First-principles data

| Compound | Symmetry | System | Method | Remark | Result |
|---|---|---|---|---|---|
| MoN | P31c | Mg dopant on a Mo site (Mg$_\text{Mo}$) (site 1 of 2), 1-in-24 replacement | HSE06 | doubtful: the cells may differ in a second way, such as a distortion that only some of them made, so their differences needn't come from the stated change | mean density of states in a window of roughly ±0.4 eV centred on E$_{F}$ 0.268 states/eV per atom |
| AuCu4In | F-43m | Ge substituting for In, 1 in 4 | AM05 | - | mean density of states in a window of roughly ±0.4 eV centred on E$_{F}$ 0.361 states/eV per atom |
| L12 Ag$_{3}$In | - | - | r²SCAN+rVV10 | doubtful | mean density of states in a window of roughly ±0.4 eV centred on E$_{F}$ 0.302 states/eV per atom |
| VRh$_{6}$Ga | P4/mmm | - | SG4 | - | mean density of states in a window of roughly ±0.4 eV centred on E$_{F}$ 0.924 states/eV per atom |
| Hf$_{5}$Ge$_{3}$ | P6$_{3}$/mcm | W dopant on a Hf site (W$_\text{Hf}$) (8-fold site), 1-in-20 replacement | r²SCAN | - | mean density of states in a window of roughly ±0.4 eV centred on E$_{F}$ 0.471 states/eV per atom |
| CaHfPd$_{6}$ | P4/mmm | Ba dopant on a Ca site (Ba$_\text{Ca}$), 1-in-4 replacement | GGA-PBEsol | - | mean density of states in a window of roughly ±0.4 eV centred on E$_{F}$ 0.560 states/eV per atom |
| B₅N₄As | Imm2, #44 | substitutional Zn on the B site (next to 3 N), sublattice concentration 1/25 | GFN1-xTB (tight binding) | doubtful: the cell isn't fully relaxed | mean density of states in a window of roughly ±0.4 eV centred on E$_{F}$ 0.043 states/eV per atom |
| TiIrSi | Pnma | - | r²SCAN+rVV10 | - | mean density of states in a window of roughly ±0.4 eV centred on E$_{F}$ 0.607 states/eV per atom |
| Mn5Si3-type Ti$_{5}$Si$_{3}$ | - | Sn dopant on a Si site (Sn$_\text{Si}$), 1-in-12 replacement | GGA-PBEsol | - | mean density of states in a window of roughly ±0.4 eV centred on E$_{F}$ 0.722 states/eV per atom |
| Ta$_{3}$Cr$_{8}$Ga | P3m1 | neutral Cr vacancy (V$_\text{Cr}$) (site 2 of 4), simulation box of 36 atoms | GGA-PBEsol | - | mean density of states in a window of roughly ±0.4 eV centred on E$_{F}$ 0.910 states/eV per atom |
| Pd8AuSn2 | C2/m | - | LDA | - | mean density of states in a window of roughly ±0.4 eV centred on E$_{F}$ 0.489 states/eV per atom |
| SrCa2YSe4 | P2/m | neutral Sr-on-Ca antisite (site 2 of 2), 32-atom cell | GGA-PBEsol | - | mean density of states in a window of roughly ±0.4 eV centred on E$_{F}$ 0.262 states/eV per atom |
| Zn$_{2}$Mo$_{3}$O$_{8}$ | P6$_{3}$mc | - | GGA-PBEsol | doubtful: this method may have relaxed the cell to another structure than the given one | mean density of states in a window of roughly ±0.4 eV centred on E$_{F}$ 0.105 states/eV per atom |
| BaMgCu | P4/nmm | neutral Cu vacancy (V$_\text{Cu}$), simulation box of 24 atoms | HSE06 | - | mean density of states in a window of roughly ±0.4 eV centred on E$_{F}$ 0.645 states/eV per atom |
| tetragonal SrRuO$_{3}$ | I4/mcm | P dopant on a Ru site (P$_\text{Ru}$), 1-in-8 replacement | r²SCAN | - | mean density of states in a window of roughly ±0.4 eV centred on E$_{F}$ 0.251 states/eV per atom; spin polarisation of the electronic states near the Fermi level -71.26 %; net μ$_{spin}$ per cell 13 μB; highest spin moment of any atom 1.294 μB |
| Cr$_{4}$Ga | I4/m | - | LDA | doubtful: the average over energy may be far from the value at the Fermi level itself, and can even change the other way | mean density of states in a window of roughly ±0.4 eV centred on E$_{F}$ 0.673 states/eV per atom |
| ThCr2Si2-type BaRu2As2 | I4/mmm | neutral Ru vacancy, 25-atom cell | GGA-PBEsol | - | mean density of states in a window of roughly ±0.4 eV centred on E$_{F}$ 0.480 states/eV per atom |
| TaPd$_{2}$ | Immm | In dopant on a Ta site (In$_\text{Ta}$), 1-in-9 replacement | r²SCAN | - | mean density of states in a window of roughly ±0.4 eV centred on E$_{F}$ 0.543 states/eV per atom |
| Nb2WVS8 (niobium tungsten vanadium sulfide) | Pmm2 | - | r²SCAN+D3(BJ)-ATM | - | mean density of states in a window of roughly ±0.4 eV centred on E$_{F}$ 0.317 states/eV per atom; highest spin moment of any atom 1.226 μB |
| Ti$_{3}$CoAl$_{8}$ | P2/m | neutral Al vacancy (V$_\text{Al}$) (site 3 of 5), simulation box of 24 atoms | GGA-PBEsol | - | mean density of states in a window of roughly ±0.4 eV centred on E$_{F}$ 0.571 states/eV per atom |
| Sc$_{6}$AlSn | P4/mmm | Pb dopant on a Sn site (Pb$_\text{Sn}$), 1-in-4 replacement | LDA | - | mean density of states in a window of roughly ±0.4 eV centred on E$_{F}$ 1.458 states/eV per atom |
| LaYBi$_{2}$ | R$\bar{3}$m | Ge dopant on a Bi site (Ge$_\text{Bi}$), 1-in-14 replacement | HSE06 | - | mean density of states in a window of roughly ±0.4 eV centred on E$_{F}$ 0.182 states/eV per atom |
| Hf$_{3}$ZrPd$_{2}$ | P4mm | neutral Zr antisite on the Hf site (Zr$_\text{Hf}$) (next to 9 Hf and 5 Pd), simulation box of 24 atoms | vdW-DF3-opt2 | - | mean density of states in a window of roughly ±0.4 eV centred on E$_{F}$ 0.674 states/eV per atom |
| Mg$_{2}$Ni$_{3}$In | P6$_{3}$/mmc | - | HSE06 | - | mean density of states in a window of roughly ±0.4 eV centred on E$_{F}$ 0.431 states/eV per atom |